Calculated properties

Q: What does r2SCAN+rVV10 give for the ligand transfer F* + HBr → Br* + HF, which hands Br to a top In atom (originally bonded to 6 F) on InF3(01-12) (cell area 1.17 nm²)?
A: The bromine-indium distance in the transition-state geometry, for the bond that forms is 2.96 Å, the hydrogen-fluorine distance in the transition-state geometry, for the bond that forms is 1.67 Å, the r(H-Br) at the TS, bond broken is 1.46 Å, the F–In distance at the saddle point, shorter of two bonds broken by the reaction is 2.08 Å, the r‡(F-In), longer of two cleaved bonds is 2.40 Å and the lower limit of the imaginary vibrational frequency at the transition state is 82 cm-1.